First-principles data

Crystal & Case & Functional & Remark & Result \\
\hline
O_i near the SiO2/Si0.75Ge0.25(001) interface, Si0.75Ge0.25 coherently strained to Si & d = 2.4 Å from interface 1 into a-SiO2, bonding: 2 Si (q = 0), 2 Si (q = -2) & HSE06 & one site in one model; the defect moves or rebonds away from this site; its depth differs with its charge; this method missed its lab check & thermodynamic charge-state transition energy (-1/-2) measured from the valence band top of amorphous SiO2 4.81 eV; (-1/-2) charge transition level below the CBM of amorphous SiO2 2.67 eV \\
N on O's site near the interface of amorphous HfO2 on amorphous SiO2 & 1.3 Å into the amorphous HfO2 from interface 1, at a site bonded to 3 Hf & HSE06 & one site in one model; a metastable level; a nearby site is lower; a lower state of another sort isn't counted; includes a wider rearrangement of the stack; not converged with the cell's size; an unsure charge correction; this method missed its lab check & thermodynamic charge-state transition energy (+4/+3) measured from the valence band top of amorphous SiO2 2.52 eV; (+4/+3) charge transition level below the CBM of amorphous SiO2 4.95 eV \\
C on Si's site near the interface of SiO2 on the polar faces of 4H-SiC & 2.3 Å into the amorphous SiO2 from interface 2, the C face, (000-1), of 4H-SiC against SiO2, at a site bonded to 4 O & HSE06 & one site in one model; a metastable level; includes a wider rearrangement of the stack; involves a charge that breaks a bond of the interface's own; not converged with the cell's size; this method missed its lab check & thermodynamic charge-state transition energy (-1/-2) measured from the valence band top of amorphous SiO2 4.75 eV; (-1/-2) charge transition level below the CBM of amorphous SiO2 2.72 eV \\
N-vacancy defect near the interface between SiO2 and GaN(1-100) & 4.4 Å into the GaN from interface 1, site bonded to 4 Ga & HSE06 & one site in one model; a metastable level; this method missed its lab check & thermodynamic charge-state transition energy (+2/+1) measured from the valence band top of amorphous SiO2 1.27 eV; (+2/+1) charge transition level below the CBM of amorphous SiO2 6.20 eV \\
Zn on Si's site near the interface of amorphous SiO2 on amorphous InGaZnO4 & 2.3 Å into the amorphous SiO2 from interface 1, at a site bonded to 4 O & HSE06 & one site in one model; includes a wider rearrangement of the stack; involves a charge at which the stack's own anions bond to each other; not converged with the cell's size; this method missed its lab check & thermodynamic charge-state transition energy (+1/0) measured from the valence band top of amorphous SiO2 1.93 eV; (+1/0) charge transition level below the CBM of amorphous SiO2 5.54 eV; thermodynamic charge-state transition energy (0/-1) measured from the valence band top of amorphous InGaZnO4 2.39 eV; (0/-1) charge transition level below the CBM of amorphous InGaZnO4 0.23 eV; thermodynamic charge-state transition energy (0/-1) measured from the valence band top of amorphous SiO2 2.92 eV; (0/-1) charge transition level below the CBM of amorphous SiO2 4.55 eV \\